First-principles data

Zn diffusion in bulk bcc Mo
functional: r²SCAN
remark: this method missed its lab check
energy of substitutional Zn relative to the lowest-energy Zn configuration there: 0.00 eV
energy of the Zn_Mo–V_Mo pair relative to the most stable Zn state there: 2.88 eV